Simulation summary

C<sub>14</sub>H<sub>14</sub>Cl<sub>2</sub>HgN<sub>2</sub>O in P-1, No. 2 by DFT (LDA) => computed lowest direct band-gap energy E<sub>dir</sub> 2.092 eV
CdZn<sub>5</sub>SSe<sub>5</sub> in P3m1, No. 156, [11-20] axis strained by -2.4%, remaining dimensions unchanged by DFT-HSE06 => computed lowest direct band-gap energy E<sub>dir</sub> 2.295 eV
C<sub>4</sub>H<sub>4</sub>O<sub>2</sub> in P2<sub>1</sub>, No. 4, under 1 GPa by DD-r2SCANH => computed lowest direct band-gap energy E<sub>dir</sub> 6.980 eV
In<sub>5</sub>GaP<sub>4</sub>Sb<sub>2</sub> in Cm, No. 8, -1.6% (001) biaxial strain by DFT-HSE06 => computed lowest direct band-gap energy E<sub>dir</sub> 0.469 eV
H<sub>2</sub>Ca<sub>2</sub>O<sub>3</sub> in P-3m1, No. 164, [11-20] axis strained by +1.6%, remaining dimensions unchanged by ωB97X => computed lowest direct band-gap energy E<sub>dir</sub> 10.25 eV, median photon energy hν for optical transitions 16.85 eV
ordered In<sub>0.5</sub>Al<sub>0.5</sub>As in P3m1, No. 156 by GW (G0W0@r2SCAN) => computed lowest direct band-gap energy E<sub>dir</sub> 1.258 eV
C<sub>6</sub>H<sub>2</sub>Al<sub>2</sub>Cl<sub>2</sub>O<sub>4</sub> in P-1, No. 2 by DD-r2SCANH => computed lowest direct band-gap energy E<sub>dir</sub> 4.847 eV
MgCd<sub>3</sub>Zn<sub>2</sub>Se<sub>6</sub> in P3m1, No. 156 by DFT-HSE06 => computed lowest direct band-gap energy E<sub>dir</sub> 1.828 eV, m<sub>h</sub>* (harmonic average over directions) 0.416 m_0
Mg<sub>2</sub>Al<sub>2</sub>Te<sub>5</sub> in P-3m1, No. 164 by HSE06+D3(BJ) => computed lowest direct band-gap energy E<sub>dir</sub> 1.573 eV
C40 MoSi<sub>2</sub> by DFT-PBEsol (remark: doubtful: the gap is so narrow that the bands may be crossed or inverted) => computed lowest direct band-gap energy E<sub>dir</sub> 0.518 eV
Hf<sub>2</sub>PtS<sub>6</sub> in R-3, No. 148 by HSE06+D3(BJ) => computed lowest direct band-gap energy E<sub>dir</sub> 2.384 eV
Mg<sub>2</sub>Hg<sub>2</sub>Zn<sub>3</sub>S<sub>7</sub> in Cm, No. 8 by GW (G0W0@r2SCAN) => computed lowest direct band-gap energy E<sub>dir</sub> 2.582 eV
ZnN<sub>3</sub> in P2<sub>1</sub>/c, No. 14 by r2SCAN+D3(BJ) => computed lowest direct band-gap energy E<sub>dir</sub> 1.970 eV
ScOI in C2/m, No. 12, -3% (100) biaxial strain by HSE06+D3 => computed lowest direct band-gap energy E<sub>dir</sub> 3.494 eV, average in-plane normal stress (+ tensile, − compressive) -5.295 GPa
SrGe<sub>2</sub>I<sub>6</sub> in C2/m, No. 12, -2% (001) biaxial strain by DFT-HSE06 => computed lowest direct band-gap energy E<sub>dir</sub> 3.140 eV
C<sub>18</sub>H<sub>22</sub>Al<sub>2</sub>O<sub>4</sub>Se<sub>2</sub> in P-1, No. 2, under 1 GPa by DD-r2SCANH => computed lowest direct band-gap energy E<sub>dir</sub> 6.428 eV
C6H8N2O2 in P21/c by DFT (LDA) => computed lowest direct band-gap energy E<sub>dir</sub> 2.370 eV
GeH2Br2 in C2/m, on the lattice of GeH2Cl2 by r2SCANh+SOC => computed lowest direct band-gap energy E<sub>dir</sub> 3.428 eV
CoPS in P213 by CAM-B3LYP => computed lowest direct band-gap energy E<sub>dir</sub> 5.229 eV
Cd<sub>6</sub>ZrO<sub>8</sub> in Fm-3m, No. 225, under 2 GPa by DFT-r2SCAN => computed lowest direct band-gap energy E<sub>dir</sub> 0.751 eV
GaSeBr<sub>7</sub> in Pc, No. 7 by MS-B86bl => computed lowest direct band-gap energy E<sub>dir</sub> 2.491 eV
CdZn<sub>2</sub>STe<sub>2</sub> in C222, No. 21, +1% (001) biaxial strain by HSE12 => computed lowest direct band-gap energy E<sub>dir</sub> 1.111 eV
orthorhombic ZnGeN2 in Pna21 by RS-DDH => computed lowest direct band-gap energy E<sub>dir</sub> 3.303 eV [expt.: band gap = 3.4 eV (photoluminescence)]
HfAl<sub>2</sub>F<sub>8</sub> in C2/m, No. 12 by DD-RSH-CAM => computed lowest direct band-gap energy E<sub>dir</sub> 5.887 eV